{"formula": "Ga₂TiS₅", "sg": "P2₁/m", "xc": "r2SCAN+rVV10", "volume per atom [Å^3/atom]": 20.7}
{"formula": "Ca4NiO5", "sg": "Pmn21", "xc": "r2SCAN+U", "volume per atom [Å^3/atom]": 12.8}